{"formula": "niobium gallium silicide (NbGaSi)", "sg": "Cmcm", "case": "(151) slab", "xc": "the study of adsorption in HSE06+D4 (starting from r2SCAN's structures)", "O* adsorption energy ΔE_ads (hybrid DFT, HSE06+D4) [eV]": -0.969}